Pb2Pd3Rb (P6/mmm, #191) was studied in the learned potential PET-MAD, at its own relaxed structure and not DFT's, where its V_atom (MLIP) equals 23.84 A^3/atom, its ML-potential formation energy E_form equals -0.256 eV per atom and its MLIP-predicted energy above the convex hull of competing phases equals 83 meV/atom.

Hf3OsPt4In2 (R-3m) was studied in the learned potential PET-MAD, at its own relaxed structure and not DFT's, where its V_atom (MLIP) equals 17.85 A^3/atom, its ML-potential formation energy E_form equals -0.855 eV per atom and its MLIP-predicted energy above the convex hull of competing phases equals 82 meV/atom.

Within the learned potential PET-MAD, at its own relaxed structure and not DFT's, CaC4 (R-3m) is found to have a V_atom (MLIP) of 15.32 A^3/atom, a ML-potential formation energy E_form of -0.025 eV per atom and a MLIP-predicted energy above the convex hull of competing phases of 67 meV/atom.

GaBH4 (Pmn21) was studied in the learned potential PET-MAD, at its own relaxed structure and not DFT's, where its V_atom (MLIP) equals 11.43 A^3/atom, its ML-potential formation energy E_form equals 0.072 eV per atom and its MLIP-predicted energy above the convex hull of competing phases equals 122 meV/atom.

OsV2W (P4_2/mmc, #131) was studied in the learned potential PET-OMATPES, at its own relaxed structure and not DFT's, where its V_atom (MLIP) equals 14.36 A^3/atom, its ML-potential formation energy E_form equals -0.252 eV per atom and its MLIP-predicted energy above the convex hull of competing phases equals 64 meV/atom.